Calculated properties

triclinic PdNa4P2S8 (P-1, no. 2) was studied in r²SCAN, where its energy separation between the two highest valence bands equals 0.04 eV.
Within r2SCAN+rVV10, trigonal Bi2Ca2Se5 (P-3m1, no. 164) is found to have an energy separation between the two highest valence bands of 0.64 eV.
Within r²SCAN, monoclinic ZrHfSrBaO6 (P21, no. 4) is found to have an energy separation between the two highest valence bands of 0.00 eV.
orthorhombic SnIn2S4 (Pnma, no. 62) was studied in r²SCAN, where its energy separation between the two highest valence bands equals 0.04 eV.
Within r²SCAN, cubic Al4GeS4 (Pa-3, no. 205) is found to have an energy separation between the two highest valence bands of 0.00 eV.
Within r2SCAN+rVV10, trigonal HfNaRbCl6 (P-31c, no. 163) is found to have an energy separation between the two highest valence bands of 0.00 eV.
orthorhombic Pb8O14B4 (Aea2, no. 41) was studied in r²SCAN, where its energy separation between the two highest valence bands equals 0.00 eV.
Within r²SCAN, rhombohedral Sc3Na4AsS8 (R-3m, no. 166) is found to have an energy separation between the two highest valence bands of 0.61 eV.
Ba3CaTc2N6 (P-3m1) was studied in r²SCAN, where its energy separation between the two highest valence bands equals 0.63 eV.
Within r²SCAN, monoclinic SnHfF6 (C2/m, no. 12) is found to have an energy separation between the two highest valence bands of 2.89 eV.
tetragonal Al3Fe (P42/mnm, no. 136) was studied in r²SCAN, where its energy separation between the two highest valence bands equals 0.00 eV.
orthorhombic Mg2GeO4 (Imma, no. 74) was studied in r²SCAN, where its energy separation between the two highest valence bands equals 0.06 eV.
orthorhombic ReYNa2N4 (I212121, no. 24) was studied in r²SCAN, where its energy separation between the two highest valence bands equals 0.14 eV.
rhombohedral SnHfMg2O6 (R3, no. 146) was studied in r²SCAN, where its energy separation between the two highest valence bands equals 0.00 eV.
Within r²SCAN, orthorhombic VCu2RbS4 (Ama2, no. 40) is found to have an energy separation between the two highest valence bands of 0.01 eV.
Within r²SCAN, monoclinic VK3O3Se (P21/m, no. 11) is found to have an energy separation between the two highest valence bands of 0.00 eV.
Within r²SCAN, tetragonal CdLiPS4 (I-4, no. 82) is found to have an energy separation between the two highest valence bands of 0.38 eV.
trigonal ScAgCaCl6 (P-31c, no. 163) was studied in r2SCAN+rVV10, where its energy separation between the two highest valence bands equals 0.00 eV.
orthorhombic ScAuSrTe3 (Cmcm, no. 63) was studied in r2SCAN+rVV10, where its energy separation between the two highest valence bands equals 0.11 eV.
rhombohedral In2LaCsBr6 (R3, no. 146) was studied in r2SCAN+rVV10, where its energy separation between the two highest valence bands equals 0.47 eV.
Within r²SCAN, Ba2As6O11 (P1) is found to have an energy separation between the two highest valence bands of 0.22 eV.
Within r²SCAN, orthorhombic SnCdCs2 (Cmcm, no. 63) is found to have an energy separation between the two highest valence bands of 0.44 eV.
triclinic C14H14O5 (P-1, no. 2) was studied in r2SCAN+rVV10, where its energy separation between the two highest valence bands equals 0.06 eV.
Within r2SCAN+rVV10, KNaHfBr6 (P-31c) is found to have an energy separation between the two highest valence bands of 0.00 eV.
Ba2ZnF6 (Cmce) was studied in r²SCAN, where its energy separation between the two highest valence bands equals 0.00 eV.
Within r2SCAN+rVV10, rhombohedral AgNa3K4Cl8 (R-3m, no. 166) is found to have an energy separation between the two highest valence bands of 0.00 eV.
monoclinic Pa3LaN6 (P21/m, no. 11) was studied in r²SCAN, where its energy separation between the two highest valence bands equals 0.00 eV.
tetragonal Cu2BaO4 (I41/a, no. 88) was studied in r²SCAN, where its energy separation between the two highest valence bands equals 0.00 eV.
orthorhombic PdK3HS2O6Cl2 (Cmc21, no. 36) was studied in r²SCAN, where its energy separation between the two highest valence bands equals 0.05 eV.
Within r2SCAN+rVV10, monoclinic MgRbCsBr4 (P21/m, no. 11) is found to have an energy separation between the two highest valence bands of 0.00 eV.
Mg2AsI (R-3m) was studied in r2SCAN+rVV10, where its energy separation between the two highest valence bands equals 0.00 eV.
Within r2SCAN+rVV10, monoclinic C10H18Al2N2O12 (C2, no. 5) is found to have an energy separation between the two highest valence bands of 0.00 eV.